Task: estimate the LDA+SOC result for a freestanding sheet of ordered W0.5Mo0.5Te2.
Answer: electron affinity 4.01 eV

Task: estimate the rSCAN result for a freestanding sheet of ordered In0.5Ga0.5Se (remark: doubtful).
Answer: electron affinity 4.43 eV

Q: What does PBE0@PBE give for a freestanding sheet of tungsten disulfide (WS2)?
A: The electron affinity is 3.15 eV.

Task: estimate the PBE+D3(BJ) result for a freestanding sheet of gallium(II) sulfide (GaS).
Answer: electron affinity 3.69 eV

Q: What does hybrid DFT (HSE06) give for a freestanding sheet of PbSnO2 (remark: doubtful)?
A: The electron affinity is 3.01 eV.

Task: estimate the r²SCAN+rVV10 result for a freestanding sheet of BiSbTe3 (+3.2% in-plane biaxial strain).
Answer: electron affinity 4.72 eV

Q: What does DFT-PBEsol give for a sheet of MoSe2?
A: The electron affinity is 3.80 eV.

Task: estimate the DFT (r2SCAN) result for a freestanding sheet of indium monoselenide (InSe).
Answer: electron affinity 4.14 eV

Q: What does PBE0@PBE give for a sheet of MoTe2?
A: The electron affinity is 3.03 eV.

Q: What does LAK give for a freestanding sheet of bismuth oxyiodide (BiOI) (+3% uniaxial strain along the shortest lattice vector)?
A: The electron affinity is 4.43 eV.

Q: What does HSEsol give for a freestanding sheet of ordered InTe0.5Se0.5 (+0.75% in-plane biaxial strain) (remark: doubtful)?
A: The electron affinity is 4.17 eV.

Task: estimate the PBE+SOC result for a sheet of SnGe3Se4 (remark: doubtful).
Answer: electron affinity 3.38 eV